[RPBE-D3//r²SCAN+rVV10] O2/a-SiO2 (2.1 OSiMe3 nm⁻², 2.1 OH nm⁻²), molecular adsorption, coverage 0.69 nm⁻² (remark: not checked against measurements; one small patch, and a learned potential made the glass; the surface is metastable, as it has a lower form; at best metastable, as a reacted form is lower in r2SCAN+rVV10): adsorption energy (negative if bound) = -0.15 eV
[RPBE//rev-vdW-DF2] CH3CH2I on (CH3)3CN/Mo(110) at a precoverage of 2.9 (CH3)3CN/nm², supercell area of 1.75 nm² (remark: the same calculation in rev-vdW-DF2 missed its lab check on clean surfaces): adsorption energy (negative if bound) = 0.44 eV
[optB88-vdW//rev-vdW-DF2] Ru(Me-amd)2(CO)2 adsorbed on Ru(10-15) precovered with 5.9 CO per nm², 1.69 nm² cell, Me-amd: N,N'-dimethylacetamidinate (remark: the same calculation in rev-vdW-DF2 missed its lab check on clean surfaces): adsorption energy (negative if bound) = -4.94 eV
[HSE06-D3//r²SCAN+rVV10] HfCl4/hydroxylated m-HfO2(-111), OH density 2.3 nm⁻² terminal and 2.3 nm⁻² bridging, molecular adsorption, coverage 0.76 nm⁻² (remark: not checked against measurements; partly dissociated, with a bond stretched by over 18%; at best metastable, as a reacted form is lower in r2SCAN+rVV10; a bond of the surface opens): adsorption energy (negative if bound) = -3.42 eV
[optB88-vdW//rev-vdW-DF2] F atom adsorbed on Ir(211) at a F precoverage of 5.5 nm⁻², supercell area of 1.09 nm² (remark: the same calculation in rev-vdW-DF2 missed its lab check on clean surfaces): adsorption energy (negative if bound) = -3.45 eV, change in adsorption energy from the clean surface (positive if weaker) = 0.77 eV
[ωB97M-V//r²SCAN+rVV10] N2 adsorbed on β-Si3N4(0001) with 6.0 NH2 and 6.0 NH per nm², coverage 0.67 per nm², intact (remark: not checked against measurements): adsorption energy (negative if bound) = -0.13 eV
[HSE06-D3//r²SCAN+rVV10] Mo(C6H6)2 adsorption on Si(100)-2×1 with a single H on each atom of every dimer, molecular adsorption, coverage 0.85 nm⁻² (remark: not checked against measurements; the gap nearly closes, so it's sensitive to the cell and method): adsorption energy (negative if bound) = -0.71 eV
[optB88-vdW//rev-vdW-DF2] NH3 adsorbed on W(110) (remark: the same calculation in rev-vdW-DF2 missed its lab check): adsorption energy (negative if bound) = -1.20 eV
[optB88-vdW//rev-vdW-DF2] Al(CH3)BrCl adsorbed on the (110) facet of Al3Ti with Al as the terminating layer (remark: the same calculation in rev-vdW-DF2 missed its lab check): adsorption energy (negative if bound) = -1.80 eV, formation energy (against Al(s), HBr(g), CH4(g), HCl(g) and H2(g)) = -3.57 eV
[RPBE-D3//r²SCAN+rVV10] Ga(acac)3 adsorbed on hydroxylated α-Al2O3(0001), with 15.3 bridging OH per nm², coverage 0.73 per nm², intact (remark: not checked against measurements): adsorption energy (negative if bound) = -1.06 eV
[rev-vdW-DF2] O2 on CO/Rh(111) at a precoverage of 6.0 CO/nm², supercell area of 1.01 nm² (remark: this method missed its lab check on clean surfaces): adsorption energy (negative if bound) = -1.48 eV
[optB88-vdW//rev-vdW-DF2] Al(CH2CHCH2)(C2H5)2 adsorbed on the Al/Ni termination of NiAl(110) (remark: the same calculation in rev-vdW-DF2 missed its lab check): adsorption energy (negative if bound) = -1.48 eV, formation energy (against Al(s), CH4(g) and H2(g)) = 4.46 eV
[RPA+rSE@PBEsol//r²SCAN+rVV10] adsorbed SiH4 on the clean p(2×2)-reconstructed Si0.5Ge0.5(100) surface with buckled dimers, molecular adsorption, coverage 0.82 nm⁻² (remark: not checked against measurements; one random arrangement of the alloy): adsorption energy (negative if bound) = -0.39 eV
[RPBE-D3//r²SCAN+rVV10] H2 on fluorinated r-TiO2(110) with terminal and bridging F densities of 5.2 and 5.2 nm⁻², molecular adsorption, coverage 0.87 nm⁻² (remark: not checked against measurements; depends on the slab's thickness; the surface is metastable, as it has a lower form): adsorption energy (negative if bound) = -0.08 eV
[ωB97M-V//r²SCAN+rVV10] atomic N adsorbed on bare wurtzite ZnO(10-10), 0.75/nm² coverage (remark: not checked against measurements; a bond of the surface opens): adsorption energy (negative if bound) = -1.66 eV, adsorption energy (against half a free N2 molecule) = 3.35 eV
[optB88-vdW] MoOCl4 on clean C54-TiSi2(001), molecular adsorption, coverage 0.64 nm⁻² (remark: not checked against measurements; partly dissociated, with a bond stretched by over 18%; the thin slab distorts; the surface is metastable, as it has a lower form; at best metastable, as a reacted form is lower in r2SCAN+rVV10): adsorption energy (negative if bound) = -6.43 eV